[r²SCAN ΔSCF on r²SCAN+rVV10 geometries] pristine W(110), surface W atom (bonded to H and 10 W, and to C of the adsorbate; level with the adsorbate-free surface's top heavy atom; one of 2 alike) beside intact adsorbed (2,4-dimethylpentadienyl)(ethylcyclopentadienyl)ruthenium, surface coverage 0.88 nm⁻² (remark: its lab check passed, but had no case like this; partly dissociated, with a bond stretched by over 18%): core-level W 4f7/2 binding energy (from the Fermi level, calibrated to one measured line) = 31.27 eV, core-level W 4f7/2 binding-energy shift (relative to the substrate's own line) = -0.12 eV, initial-state part of the W 4f7/2 shift (relative to the substrate's own line) = 0.02 eV, final-state (screening) part of the W 4f7/2 shift (relative to the substrate's own line) = -0.14 eV